Compound & System & Functional & Remark & Result \\
\hline
solid C3H9NOSi (SMILES CC(C)=NO[SiH3]) & molecular crystal in the P21/c structure, primitive cell of 4 formula units & PBE0-D4//rev-vdW-DF2 & the same calculation in rev-vdW-DF2 missed its lab check on differences between like compounds & E_sub (no ZPE or thermal corrections) 60.6 kJ/mol; Δ_subH at 298 K 54.9 kJ/mol; D4 term of the sublimation energy excluding zero-point and thermal effects 57.0 kJ/mol \\
sublimation 1/2 Al2(dmae)2(Me)4(s) → AlC6H16NO(g) & molecular crystal, space group Pccn, 4 formula units per primitive cell, hypothetical packing copied from the In analogue & rev-vdW-DF2 & this method missed its lab check on differences between like compounds; this functional's sublimation energies depend on the pseudopotentials & E_sub (no ZPE or thermal corrections) 132.7 kJ/mol; Δ_subH at 298 K 126.8 kJ/mol \\
solid SiCl4 & molecular crystal, space group P21/c, 4 formula units per primitive cell, hypothetical packing copied from the Ge analogue & PBE0-D4//rev-vdW-DF2 & the same calculation in rev-vdW-DF2 missed its lab check on differences between like compounds & E_sub (no ZPE or thermal corrections) 53.2 kJ/mol; Δ_subH at 298 K 48.3 kJ/mol; D4 term of the sublimation energy excluding zero-point and thermal effects 62.1 kJ/mol \\
solid Al(C8H20N3)H2 (C8H20N3 has SMILES CN(C)CC[N-]CCN(C)C) & molecular crystal, space group Pbcn, 4 formula units per primitive cell & rev-vdW-DF2 & this method missed its lab check on differences between like compounds; this functional's sublimation energies depend on the pseudopotentials & E_sub (no ZPE or thermal corrections) 93.1 kJ/mol; enthalpy of sublimation at 298 K, estimated as the static sublimation energy minus 2RT 88.2 kJ/mol; negative of the intermolecular lattice energy 95.0 kJ/mol; ΔE_relax (isolated molecule, crystal geometry → optimized geometry) -1.9 kJ/mol \\
solid Zn4(C4H10NO)3(OMe)(Me)4 (C4H10NO has SMILES CCN([O-])CC) & molecular crystal, space group R3, 1 formula unit per primitive cell & rev-vdW-DF2 & this method missed its lab check on differences between like compounds; this functional's sublimation energies depend on the pseudopotentials & E_sub (no ZPE or thermal corrections) 143.2 kJ/mol; Δ_subH at 298 K 139.8 kJ/mol; negative of the intermolecular lattice energy 151.8 kJ/mol; ΔE_relax (isolated molecule, crystal geometry → optimized geometry) -8.7 kJ/mol \\
sublimation of solid ZnCl₂ to gaseous ZnCl₂ & framework structure, space group P21/c, 12 formula units per primitive cell & r2SCAN-D4//rev-vdW-DF2 & the same calculation in rev-vdW-DF2 missed its lab check on differences between like compounds & E_sub (no ZPE or thermal corrections) 148.1 kJ/mol; Δ_subH at 298 K 144.6 kJ/mol; D4 term of the sublimation energy excluding zero-point and thermal effects 21.6 kJ/mol \\
solid Co(tBu-dad)2 & crystalline molecular solid of P212121 symmetry, 4 formula units per primitive unit cell & r2SCAN+rVV10//rev-vdW-DF2 & the same calculation in rev-vdW-DF2 missed its lab check on differences between like compounds & E_sub (no ZPE or thermal corrections) 129.6 kJ/mol; enthalpy of sublimation at 298 K, estimated as the static sublimation energy minus 2RT 124.6 kJ/mol \\
solid Ti(C5Me5)(C5H12NO)(Me)2 (C5H12NO has SMILES CN([O-])C(C)(C)C) & molecular crystal, space group P21/c, 4 formula units per primitive cell & PBE0-D4//rev-vdW-DF2 & the same calculation in rev-vdW-DF2 missed its lab check on differences between like compounds & E_sub (no ZPE or thermal corrections) 97.1 kJ/mol; enthalpy of sublimation at 298 K, estimated as the static sublimation energy minus 2RT 92.1 kJ/mol; D4 term of the sublimation energy excluding zero-point and thermal effects 109.3 kJ/mol \\
sublimation Ga2(C6H14NO)2(Me)4(s) → Ga2(C6H14NO)2(Me)4(g) (C6H14NO has SMILES CNCC(C)(C)C[O-]) & molecular solid in P21/c, primitive cell of 2 formula units, assumed to pack like the corresponding aluminum compound & PBE0-D4//rev-vdW-DF2 & the same calculation in rev-vdW-DF2 missed its lab check on differences between like compounds & E_sub (no ZPE or thermal corrections) 120.4 kJ/mol; enthalpy of sublimation at 298 K, estimated as the static sublimation energy minus 2RT 115.4 kJ/mol; D4 term of the sublimation energy excluding zero-point and thermal effects 126.5 kJ/mol \\
solid Hf(C17H29)(C7H7) (C17H29 has SMILES CC(C)c1c[c-](C(C)C)c(C(C)C)c1C(C)C, C7H7 has SMILES C1=CC=C[CH-]C=C1) & molecular solid in P21/c, primitive cell of 4 formula units, assumed to pack like the corresponding zirconium compound & r2SCAN-D4//rev-vdW-DF2 & the same calculation in rev-vdW-DF2 missed its lab check on differences between like compounds & E_sub (no ZPE or thermal corrections) 117.8 kJ/mol; enthalpy of sublimation at 298 K, estimated as the static sublimation energy minus 2RT 112.8 kJ/mol; D4 term of the sublimation energy excluding zero-point and thermal effects 80.7 kJ/mol \\
solid Cu(C8H5F3NO)2 (C8H5F3NO has SMILES [O-]C(=Cc1ccccn1)C(F)(F)F) & molecular crystal in the P1̄ structure, primitive cell of 2 formula units & rev-vdW-DF2 & this method missed its lab check on differences between like compounds; this functional's sublimation energies depend on the pseudopotentials & E_sub (no ZPE or thermal corrections) 142.5 kJ/mol; Δ_subH at 298 K 138.3 kJ/mol; negative of the intermolecular lattice energy 157.9 kJ/mol; ΔE_relax (isolated molecule, crystal geometry → optimized geometry) -15.4 kJ/mol \\
solid-phase BCl₃ & molecular crystal in the P63/m structure, primitive cell of 2 formula units & PBE0-D4//rev-vdW-DF2 & the same calculation in rev-vdW-DF2 missed its lab check on differences between like compounds & E_sub (no ZPE or thermal corrections) 39.6 kJ/mol; Δ_subH at 298 K 34.7 kJ/mol; D4 term of the sublimation energy excluding zero-point and thermal effects 44.6 kJ/mol \\
solid Hf(C8H11)2Cl2 (C8H11 has SMILES Cc1c[c-](C)cc1C) & molecular solid in C2/c, primitive cell of 2 formula units, assumed to pack like the corresponding zirconium compound & rev-vdW-DF2 & this method missed its lab check on differences between like compounds; this functional's sublimation energies depend on the pseudopotentials & E_sub (no ZPE or thermal corrections) 136.7 kJ/mol; enthalpy of sublimation at 298 K, estimated as the static sublimation energy minus 2RT 131.8 kJ/mol; negative of the intermolecular lattice energy 147.6 kJ/mol; ΔE_relax (isolated molecule, crystal geometry → optimized geometry) -10.9 kJ/mol \\
1/2 Ta₂I₁₀(s) → TaI₅(g) & hypothetical molecular crystal isostructural with the Nb analogue, space group P1̄, 1 f.u. per primitive cell & PBE0-D4//rev-vdW-DF2 & the same calculation in rev-vdW-DF2 missed its lab check on differences between like compounds & E_sub (no ZPE or thermal corrections) 145.3 kJ/mol; Δ_subH at 298 K 140.4 kJ/mol \\
sublimation of solid BeCl₂ to gaseous BeCl₂ & chain structure, space group Ibam, 2 formula units per primitive cell & rev-vdW-DF2 & this method missed its lab check on differences between like compounds; this functional's sublimation energies depend on the pseudopotentials & E_sub (no ZPE or thermal corrections) 129.2 kJ/mol; Δ_subH at 298 K 126.2 kJ/mol \\
solid Mo(C15H22)(CO)3 (C15H22 has SMILES Cc1ccc2c(c1)C(C)(C)CCCC2C) & molecular crystal, space group P212121, 4 formula units per primitive cell, hypothetical packing copied from the Cr analogue & PBE0-D4//rev-vdW-DF2 & the same calculation in rev-vdW-DF2 missed its lab check on differences between like compounds & E_sub (no ZPE or thermal corrections) 113.1 kJ/mol; enthalpy of sublimation at 298 K, estimated as the static sublimation energy minus 2RT 108.1 kJ/mol; D4 term of the sublimation energy excluding zero-point and thermal effects 111.7 kJ/mol \\
the sublimation 1/2 Zr2(C6H15NSi)2(NMe2)4(s) → ZrC10H27N3Si(g) (C6H15NSi has SMILES CC(C)(C)[Si](C)(C)[N-2]) & molecular crystal, space group P21/c, 2 formula units per primitive cell & rev-vdW-DF2 & this method missed its lab check on differences between like compounds; this functional's sublimation energies depend on the pseudopotentials & E_sub (no ZPE or thermal corrections) 307.9 kJ/mol; Δ_subH at 298 K 303.9 kJ/mol \\
solid Ga(CH2tBu)(acac)(Me) (CH2tBu has SMILES CC(C)(C)[CH2-]) & molecular solid in P21/c, primitive cell of 4 formula units, assumed to pack like the corresponding indium compound & r2SCAN+rVV10//rev-vdW-DF2 & the same calculation in rev-vdW-DF2 missed its lab check on differences between like compounds & E_sub (no ZPE or thermal corrections) 93.7 kJ/mol; enthalpy of sublimation at 298 K, estimated as the static sublimation energy minus 2RT 88.7 kJ/mol \\
the sublimation 1/2 Mo2(iPr-amd)2(OAc)2(s) → MoC10H20N2O2(g) & molecular crystal, space group P-1, 1 formula unit per primitive cell & r2SCAN+rVV10//rev-vdW-DF2 & the same calculation in rev-vdW-DF2 missed its lab check on differences between like compounds & E_sub (no ZPE or thermal corrections) 364.8 kJ/mol; enthalpy of sublimation at 298 K, estimated as the static sublimation energy minus 2RT 359.8 kJ/mol \\
formation of one gas-phase Hf₂Cl₈ molecule from 2 formula units of solid HfCl₄ & polymeric chains, space group P2/c, 2 formula units in the primitive cell & PBE0-D4//rev-vdW-DF2 & the same calculation in rev-vdW-DF2 missed its lab check on differences between like compounds & E_sub (no ZPE or thermal corrections) 151.2 kJ/mol; Δ_subH at 298 K 146.3 kJ/mol \\
solid Ru(C5H6ClO2)3 (C5H6ClO2 has SMILES CC(=O)C(Cl)=C(C)[O-]) & molecular solid in C2/c, primitive cell of 2 formula units, assumed to pack like the corresponding iron compound & PBE0-D4//rev-vdW-DF2 & the same calculation in rev-vdW-DF2 missed its lab check on differences between like compounds & E_sub (no ZPE or thermal corrections) 134.0 kJ/mol; enthalpy of sublimation at 298 K, estimated as the static sublimation energy minus 2RT 129.0 kJ/mol; D4 term of the sublimation energy excluding zero-point and thermal effects 159.4 kJ/mol \\
solid-phase Hf(BH₄)₄ & hypothetical molecular crystal isostructural with the Zr analogue, space group P4̄3m, 1 f.u. per primitive cell & r2SCAN+rVV10//rev-vdW-DF2 & the same calculation in rev-vdW-DF2 missed its lab check on differences between like compounds; the crystal has an imaginary mode & E_sub (no ZPE or thermal corrections) 54.3 kJ/mol; Δ_subH at 298 K 50.1 kJ/mol \\
solid W(iPr-amd)(C5Me5)(CO)2 & crystalline molecular solid of P212121 symmetry, 4 formula units per primitive unit cell & r2SCAN-D4//rev-vdW-DF2 & the same calculation in rev-vdW-DF2 missed its lab check on differences between like compounds & E_sub (no ZPE or thermal corrections) 125.6 kJ/mol; enthalpy of sublimation at 298 K, estimated as the static sublimation energy minus 2RT 120.6 kJ/mol; D4 term of the sublimation energy excluding zero-point and thermal effects 80.9 kJ/mol \\
solid Mo(C5H4tBu)2O & molecular crystal in the C2/c structure, primitive cell of 2 formula units & r2SCAN-D4//rev-vdW-DF2 & the same calculation in rev-vdW-DF2 missed its lab check on differences between like compounds & E_sub (no ZPE or thermal corrections) 109.0 kJ/mol; enthalpy of sublimation at 298 K, estimated as the static sublimation energy minus 2RT 104.0 kJ/mol; D4 term of the sublimation energy excluding zero-point and thermal effects 70.4 kJ/mol \\